* anatase TiO2 with 1 Dy for Ti and 1 interstitial H in 8 formula units, lowest arrangement found, stress-free, space group P1, the ideal anatase cell's axes a ≤ b: LDA (remark: the same calculation in r2SCAN+rVV10 missed its lab check; the cell is polar, so this may be a frozen ferroelectric's response) soft-mode share of the ionic permittivity along c 0.18
* perovskite CaTiO3 with 3 Zr for Ti in 8 formula units, one quasi-random cell, stress-free, space group P1, pseudocubic axes a ≤ b ≤ c: LDA (remark: the same calculation in r2SCAN+rVV10 missed its lab check; the cell is polar, so this may be a frozen ferroelectric's response) soft-mode share of the ionic permittivity along c 0.19